PBEsol gives the (1 0 1) face of BaMn₂Ge₂ (space group I4/mmm, tetragonal) (11.5 Å slab) a net spin moment of 1.0 Bohr magnetons per atom.
PET-MAD-S 1.6 (machine-learned potential) gives Sc₂Ru₃Al (space group Cmmm, orthorhombic) (remark: without LO-TO splitting) a highest phonon wavenumber at q = 0 (without LO–TO splitting) of 310 1/cm.
r²SCAN+SOC gives the (101̄0) face of Mg₃La₃PdIn₂ (space group P6̄2m, hexagonal) (6.6 Å slab) a calculated bandgap of 0.0 eV.
LDA gives the (1 1 0) face of Pd₃Te₂ (space group Cmcm, orthorhombic) (14.8 Å slab) an electronic DOS in a window of about ±0.2 eV centered on the Fermi energy of 0.592 states/eV per atom.
PBEsol predicts that PtPd₄MgGe (space group P4/mmm, tetragonal) has a calculated bandgap of 0.0 eV.
BLYP predicts that TiCo2Al2 (space group R3m) (remark: doubtful: it includes the strain energy of another functional's geometry) has an E_f of -0.2 eV per atom.
PBEsol predicts that a neutral B interstitial in Sc2HfIr2 (space group P-3m1) (45-atom cell, from the pure elements) has a ΔE_f of 1.0 eV.
LDA predicts that W2RuCuAl4 (space group Pmm2) has an electronic DOS in a window of about ±0.4 eV centered on the Fermi energy of 0.541 states/eV per atom.